* HfZrO4 (Pc), La on Hf's site, net spin 3 μB at charge +2 and 2 μB at charge +1: DFT-r2SCAN (remark: the same atoms are lower as another defect; the spin is unsure; one charge would lose its carrier to a band; from an extrapolated curve; such values missed their lab check) relaxation energy (charge +2, from the geometry of charge +1) 0.61 eV, Huang Rhys factor (charge +2, from the geometry of charge +1) 18
* Si₀.₅Ge₀.₅(100)-(2×1):Cl (one Cl per dimer atom), etch step (*Ge)GeCl3 + Cl2(g) → *GeCl + GeCl4(g) (Cl2 breaking the last Ge-Ge back bond; once the site has reacted with 2 Cl2), at the Ge that starts bonded to Cl at 2.17, Cl at 2.17, Cl at 2.19 and Ge at 2.57 Å, whose 2.57 Å bond breaks, 1.22 nm² cell: r2SCAN+rVV10 (remark: includes the strain of a crowded layer; may include the relief of strain in an etched pit; one random arrangement of the alloy) zero-point correction to the reaction energy (from the separated reactants to the separated products) 0.02 eV
* uncovered (010) surface of beta-phase Ga₂O₃, etch step CF3I(g) → CF3 (on 1 O) + I (on 2 Ga), with the surface's Ga-O formed, and Ga-O and Ga-O parted (CF3I breaking its C-I bond), 1.37 nm² cell: rev-vdW-DF2//r2SCAN+rVV10 (remark: not checked against measurements; the surface is metastable, as it has a lower form) activation barrier (from the adsorbed state) 1.48 eV, transition-state energy (relative to the separated reactants) 0.62 eV, reverse barrier 3.63 eV
* vapor-phase conversion of RhCl₃ and GeH₄ into RhHCl₂ and GeH₃Cl by exchange of ligands: transition-state theory with Eckart tunneling on ωB97M-V//ωB97X-D3(BJ) (remark: not checked against measurements; in ωB97M-V at 300 °C it's limited by collisions, so only an upper bound; a ground state's spin is unsure; needs a change of spin, so may be far slower; another path, which needs no crossing of spins, may set the rate; overstated, as the saddle lies below the reactants) log10 of the reaction probability per collision (100 °C, triplet path, high-pressure limit) 0.0, log10 of the reaction probability per collision (200 °C, triplet path, high-pressure limit) 0.0, log10 of the reaction probability per collision (300 °C, triplet path, high-pressure limit) -0.2, log10 of the reaction probability per collision (400 °C, triplet path, high-pressure limit) -0.4
* Ni(111) (clean surface), ordered monolayer of the phosphonic acid C12H11O3P (R-PO(OH)2 → RPO3H* + ½ H2, R = biphenyl-4-yl), 4.81 molecules per nm², 2 per cell: optB88-vdW on rev-vdW-DF2 geometries (remark: not checked against measurements) reaction energy per molecule (from the uncoated surface and the gas, negative if favourable) -2.48 eV
* reaction Al(CH3CH(CH2)CH3)2(hfac)* → Al(CH3CH(CH2)CH3)2* + hfac* on Al/Cu-terminated θ-CuAl2(101), hfac: hexafluoroacetylacetonate: rev-vdW-DF2 (remark: this method missed its lab check; the surface itself rearranges; DFT didn't follow the whole path) activation barrier from the adsorbed reactant 1.08 eV, energy of the transition state relative to the gas-phase reactant -0.80 eV
* Cu (copper) (Fm3̄m), random substitution of copper by magnesium, 12.0 per 100 lattice sites: r2SCAN on PBEsol geometries density of states at the Fermi level 0.27 states/(eV atom)
* reaction Ni(CH2CHCH2)(Cp)* → Ni(cyclo[CCHCHCHCH])(CH2CHCH2)* + H* on Ni/Si-terminated NiSi(111) precovered with 5.2 Cl per nm², 1.16 nm² cell: r2SCAN+rVV10//rev-vdW-DF2 (remark: the same calculation in rev-vdW-DF2 missed its lab check on clean surfaces' barriers; the layer rearranges into a higher form than its reference, and a lower one may exist; the search may have missed a lower arrangement of the layer) activation barrier from the adsorbed reactant 1.12 eV, energy of the transition state relative to the gas-phase reactant 0.39 eV